Calculated properties

r2SCAN predicts that SrY3Mg4 [P4/mmm] has a main component V_zz of the EFG tensor at Sr of -0.06 ×10²¹ V/m², a (V_xx − V_yy)/V_zz at the Sr site of 0.00, a magnitude of e²qQ/h at the Sr site of 0.406 MHz, a highest nuclear quadrupole resonance frequency of strontium of 0.068 MHz, a main component V_zz of the EFG tensor at Mg of 0.38 ×10²¹ V/m² and a (V_xx − V_yy)/V_zz at the Mg site of 0.68.
r2SCAN+rVV10 predicts that BiMnSe2 [R-3m] has a DOS(E_F) (with SOC) of 0.42 per eV per atom.
r2SCAN predicts that MnAu8Zn6 [R-3] has a formation energy per atom of -0.2 eV/atom.
r2SCAN predicts that Pd2CuGa6 [P-3m1] has an incompressibility of 105 GPa.
r2SCAN predicts that Ni3AuN [Pmmm] has an ε″ (interband, 3 eV) of 13 and an ε″ (interband, 5 eV) of 6.3.
r2SCAN predicts that YPdPtAg [Pmmm] has an incompressibility of 133 GPa.
r2SCAN+rVV10 predicts that CsH3PO3F [P21/c] has a ΔE_hull of 8 meV/atom, a cohesion energy of 4.11 eV/atom and a D_calc of 3.24 g/cm^3.
r2SCAN gives Ni5PdGa2 [Pbam] a worst-axis resistivity scaling figure of merit ρ_0 × λ of 15.0 ×10⁻¹⁶ Ω m² and a spin polarisation of the current of 14 %.
r2SCAN gives Sc3AsN [Cmcm] a nearest-neighbour bond length d(Sc–N) of 2.20 angstrom and a nearest-neighbour bond length d(Sc–As) of 2.76 angstrom.
r2SCAN predicts that HfNiGe2 [P4/nmm] has a main component V_zz of the EFG tensor at Hf of -6.31 ×10²¹ V/m², a (V_xx − V_yy)/V_zz at the Hf site of 0.00, a magnitude of e²qQ/h at the Hf site of 514 MHz, a highest nuclear quadrupole resonance frequency of hafnium of 110 MHz, a main component V_zz of the EFG tensor at Ni of 2.75 ×10²¹ V/m² and a (V_xx − V_yy)/V_zz at the Ni site of 0.00.
r2SCAN+rVV10 predicts that AsI3F6 [P-1] has an E(VB) − E(VB−1) of 0.08 eV.
r2SCAN predicts that Ho2ReB6 [Pbam] has a reflectivity (450 nm) of 41 %, a reflectivity (550 nm) of 41 %, a reflectivity (633 nm) of 40 % and a reflectivity (650 nm) of 40 %.
r2SCAN gives Ba8RhPt2In [P2/m] a real part ε_1 of the complex permittivity for 633 nm light of -4.8 and an imaginary part of the dielectric function at 633 nm of 12.
r2SCAN gives PtSiS [P213] a main component V_zz of the EFG tensor at Si of 4.02 ×10²¹ V/m², a (V_xx − V_yy)/V_zz at the Si site of 0.00, a main component V_zz of the EFG tensor at S of 0.98 ×10²¹ V/m², a (V_xx − V_yy)/V_zz at the S site of 0.00, a magnitude of e²qQ/h at the S site of 1.64 MHz and a highest nuclear quadrupole resonance frequency of sulfur of 0.822 MHz.
r2SCAN+rVV10 gives Hf2Te3 [R-3] (remark: metallic, and in good metals electrons carry most of the heat) a ratio of bulk to shear moduli (K/G) of 1.54, a v_l of 3.60 km/s, a shear wave velocity of 2.13 km/s, an average acoustic velocity of 2.36 km/s, a Debye characteristic temperature of 232 K and a κ_min of 0.48 W m⁻¹ K⁻¹.
r2SCAN+U gives MgFeScO4 [Imma] a ratio of bulk to shear moduli (K/G) of 2.11, a v_l of 8.38 km/s, a shear wave velocity of 4.52 km/s, an average acoustic velocity of 5.04 km/s, a Debye characteristic temperature of 672 K and a κ_min of 1.9 W m⁻¹ K⁻¹.